1. BaRu$_{6}$O$_{12}$ (I4/m): r²SCAN E$_{form}$ -1.37 eV per atom
2. Mg$_{5}$Te$_{4}$S (P2$_{1}$): r²SCAN+rVV10 E$_{form}$ -1.14 eV per atom
3. LiPbNdIrO$_{6}$ (P2$_{1}$): r²SCAN shear modulus G 26 GPa, Young's modulus E 66 GPa
4. PtTi$_{2}$Te$_{4}$ (C2/m): r²SCAN+rVV10 E$_{form}$ -0.77 eV per atom